{"compound": "Zn2Ge3O8", "space_group": "C2/m", "method": "a photodiode's simulation (drift-diffusion, with HSE06's gap and AMSET on r²SCAN's bands)", "remark": "for evenly absorbed light, since the calculation absorbs none", "PD bandwidth [GHz]": 0.51, "saturation current density J_sat [A/cm²]": 125.2}
{"compound": "RuPSe", "space_group": "P2_1/c, no. 14", "system": "wavelength: 850, thickness: 800, diameter: 10, bias: 2.8, gap: HSE06, bands: hse06, shift: -0.29", "method": "a photodiode's simulation (drift-diffusion from r²SCAN and HSE06, with an input set by hand)", "remark": "with an input set by hand", "PD bandwidth [GHz]": 24.73, "quantum efficiency η at λ = 850 nm [%]": 100, "η × f_3dB [GHz]": 24.73, "saturation current density J_sat [A/cm²]": 6599.5}
{"compound": "CdAg2GeTe4", "space_group": "I-4, no. 82", "method": "a photodiode's simulation (drift-diffusion, with HSE06's gap and carriers and r²SCAN's spectrum)", "PD bandwidth [GHz]": 68.26, "η × f_3dB [GHz]": 66.01, "saturation current density J_sat [A/cm²]": 20544.9, "quantum efficiency η at λ = 940 nm [%]": 97}
{"compound": "Cd3K2Te4", "space_group": "Pnma, no. 62", "method": "a photodiode's simulation (drift-diffusion, with HSE06's gap and AMSET on r²SCAN's bands)", "remark": "for evenly absorbed light, since the calculation absorbs none", "PD bandwidth [GHz]": 0.46, "saturation current density J_sat [A/cm²]": 80.7}
{"compound": "spinel ZnIn2O4", "space_group": "Fd-3m", "method": "a photodiode's simulation (drift-diffusion, with HSE06's gap and AMSET on r²SCAN's bands)", "PD bandwidth [GHz]": 13.10, "η × f_3dB [GHz]": 13.10, "saturation current density J_sat [A/cm²]": 675.0, "quantum efficiency η at λ = 193 nm [%]": 100}
{"compound": "CaAl4O7", "space_group": "C2/c", "system": "wavelength: 193, thickness: 2000, diameter: 80, bias: 5, gap: HSE06, bands: semilocal, hole mobility: 1.5", "method": "a photodiode's simulation (drift-diffusion from r²SCAN and HSE06, with an input set by hand)", "remark": "with an input set by hand", "PD bandwidth [GHz]": 1.63, "quantum efficiency η at λ = 193 nm [%]": 95, "η × f_3dB [GHz]": 1.55, "saturation current density J_sat [A/cm²]": 185.3}
{"compound": "InAsSe", "space_group": "Pm, no. 6", "system": "wavelength: 850, thickness: 600, diameter: 5, bias: 1.2, gap: HSE06, bands: hse06", "method": "a photodiode's simulation (drift-diffusion, with HSE06's gap and carriers and r²SCAN+rVV10's spectrum)", "remark": "for evenly absorbed light, since the calculation absorbs none", "PD bandwidth [GHz]": 10.97, "saturation current density J_sat [A/cm²]": 3017.2}
{"compound": "half-Heusler zirconium nickel tin", "method": "a photodiode's simulation (drift-diffusion, with HSE06's gap and AMSET on r²SCAN's bands)", "PD bandwidth [GHz]": 14.22, "η × f_3dB [GHz]": 14.22, "saturation current density J_sat [A/cm²]": 1222.8, "quantum efficiency η at λ = 580 nm [%]": 100}